At the r2SCAN+rVV10 level, the neutral V(S) defect (site 2 of 3) in Ti3InS6 (No. 164) (30-atom simulation cell) shows a density of states within about 0.4 eV of the Fermi energy of 0.530 states/eV per atom. According to DFT-r2SCAN, the Fe(Co) defect (next to 4 Co and 8 Pt) in Co5Pt3Pd2 (No. 123) (doped with 20% iron) has a density of states within about 0.4 eV of the Fermi energy of 0.789 states/eV per atom, a spin polarisation near the Fermi level of -64.28 %, a net magnetic moment of the simulation cell (spin only) of 13 μ_B and a largest single-site spin moment (m_max) of 3.167 μ_B. According to SCAN+rVV10, Ti5Ru2C3 (No. 166) has a density of states within about 0.4 eV of the Fermi energy of 0.524 states/eV per atom. According to vdW-DF2, the neutral V(Mg) defect in ordered Mg0.25Zn0.75Pd (No. 123) (32-atom simulation cell) has a density of states within about 0.4 eV of the Fermi energy of 0.232 states/eV per atom. According to BEEF-vdW, MnFeSi2 (P4/mmm) has a density of states within about 0.4 eV of the Fermi energy of 0.732 states/eV per atom. At the DFT-HSE06 level, the neutral Co(Sc) defect in ScCoNiGa (No. 216) (32-atom simulation cell) shows a density of states within about 0.4 eV of the Fermi energy of 0.235 states/eV per atom, a spin polarisation near the Fermi level of 54.99 %, a net magnetic moment of the simulation cell (spin only) of 14 μ_B and a largest single-site spin moment (m_max) of 2.322 μ_B. According to DFT-r2SCAN, the Eu(Sr) defect in Sr2Ag4ZnSn3 (No. 21) (substitution level 1/6) has a density of states within about 0.4 eV of the Fermi energy of 0.559 states/eV per atom, a spin polarisation near the Fermi level of 25.44 %, a net magnetic moment of the simulation cell (spin only) of 7.343 μ_B and a largest single-site spin moment (m_max) of 6.936 μ_B. According to DFT-PBEsol, the Se(S) defect (site 3 of 5) in MgPb2Sn2S5 (No. 160) (substitution level 1/15) has a density of states within about 0.4 eV of the Fermi energy of 0.049 states/eV per atom. At the DFT-r2SCAN level, YScIrNi (No. 216) shows a density of states within about 0.4 eV of the Fermi energy of 0.537 states/eV per atom. At the DFT-r2SCAN level, the neutral V(Mg) defect in ordered Mg0.5Zn0.5TiPd2 (No. 166) (32-atom simulation cell) shows a density of states within about 0.4 eV of the Fermi energy of 0.804 states/eV per atom. At the DFT (LDA) level, the O(N) defect in U2N2Te (No. 139) (substitution level 1/10) shows a density of states within about 0.4 eV of the Fermi energy of 1.846 states/eV per atom, a spin polarisation near the Fermi level of 81.66 %, a net magnetic moment of the simulation cell (spin only) of 20.89 μ_B and a largest single-site spin moment (m_max) of 1.558 μ_B. According to DFT-r2SCAN, Cr substituting for Mo in NbMoAlC (P63mc) (1 in 8) has a density of states within about 0.4 eV of the Fermi energy of 0.452 states/eV per atom. At the SOGGA level, the W(Nb) defect in NbRu3Si2 (No. 123) (substitution level 1/4) shows a density of states within about 0.4 eV of the Fermi energy of 0.549 states/eV per atom. According to DFT-r2SCAN, a neutral Ca vacancy in Ca2MgZn3 (P63/mmc) (36-atom cell) has a density of states within about 0.4 eV of the Fermi energy of 0.512 states/eV per atom. At the DFT (LDA) level, MgCoGa2 (No. 14) shows a density of states within about 0.4 eV of the Fermi energy of 0.383 states/eV per atom. According to DFT-PBEsol, the Hg(Al) defect in WMo2Al (No. 225) (doped with 12.5% mercury) has a density of states within about 0.4 eV of the Fermi energy of 0.822 states/eV per atom. According to BEEF-vdW, the Pb(Ti) defect (site 2 of 4) in Ti4Cr3N7 (No. 107) (doped with 12.5% lead) (remark: not the ground state) has a density of states within about 0.4 eV of the Fermi energy of 0.506 states/eV per atom, a spin polarisation near the Fermi level of 33.16 %, a net magnetic moment of the simulation cell (spin only) of 15.24 μ_B and a largest single-site spin moment (m_max) of 2.522 μ_B. According to DFT (LDA), the P(Ge) defect (site 5 of 5) in ordered Ge2.5Si1.5C3 (No. 8) (substitution level 1/20) has a density of states within about 0.4 eV of the Fermi energy of 0.145 states/eV per atom. At the r2SCAN+D3(BJ)-ATM+SOC level, the P(C) defect (site 1 of 8) in Zr3NbSi4C8 (No. 6) (substitution level 1/16) shows a density of states within about 0.4 eV of the Fermi energy of 0.259 states/eV per atom. Experiment gives Co2MnGa (Fm-3m) an ordered moment of 3 μB (L21, for Mn). At the DFT-r2SCAN level, L21 Co2MnGa shows a density of states within about 0.4 eV of the Fermi energy of 0.784 states/eV per atom, a spin polarisation near the Fermi level of 8.88 % and a largest single-site spin moment (m_max) of 3.016 μ_B. At the r2SCAN+SOC level, ordered Ta0.5Nb1.5C (No. 31) shows a density of states within about 0.4 eV of the Fermi energy of 0.314 states/eV per atom. According to DFT-HSE06, the Sn(Pt) defect in Ca2PtNiN (No. 123) (substitution level 1/6) has a density of states within about 0.4 eV of the Fermi energy of 0.384 states/eV per atom. According to HSE03, the Sb(Au) defect in A15 V3Au (doped with 25% antimony) has a density of states within about 0.4 eV of the Fermi energy of 0.789 states/eV per atom. At the r2SCAN+SOC level, a neutral Pt vacancy in IrPtGe2 (P21/m) (32-atom cell) shows a density of states within about 0.4 eV of the Fermi energy of 0.224 states/eV per atom. According to DFT-PBEsol, Ni9In2Sb (P4/mmm) has a density of states within about 0.4 eV of the Fermi energy of 1.047 states/eV per atom, a spin polarisation near the Fermi level of -9.11 % and a largest single-site spin moment (m_max) of 0.128 μ_B. At the vdW-DF3-opt2 level, B2 VTc shows a density of states within about 0.4 eV of the Fermi energy of 0.588 states/eV per atom. At the DFT (LDA) level, the Sn(In) defect (11-fold site) in Cu2In3 (No. 164) (substitution level 1/18) shows a density of states within about 0.4 eV of the Fermi energy of 0.337 states/eV per atom. At the HSEsol level, the In(Al) defect in LuAuAl (No. 157) (substitution level 1/9) shows a density of states within about 0.4 eV of the Fermi energy of 0.396 states/eV per atom. According to DFT-PBEsol, Ba3Ag3Al2CdGe6 (F222) (remark: doubtful: it relaxed to a cell whose proportions differ from the given one's by over 8%) has a density of states within about 0.4 eV of the Fermi energy of 0.281 states/eV per atom and an E_mix (ref. BaAgAlGe2 and BaAgCdGe2, both I-4m2) of -9.018 meV per atom. According to rev-vdW-DF2, Ti8Si2C3N3 (P-3m1) has a density of states within about 0.4 eV of the Fermi energy of 0.329 states/eV per atom. At the DFT (LDA) level, a neutral Zn-on-Ca antisite in CaZnSi (P63/mmc) (24-atom cell) shows a density of states within about 0.4 eV of the Fermi energy of 0.227 states/eV per atom. At the r2SCAN+rVV10 level, the Ag(Cu) defect in ZrCuGe (No. 129) (substitution level 1/8) shows a density of states within about 0.4 eV of the Fermi energy of 0.370 states/eV per atom.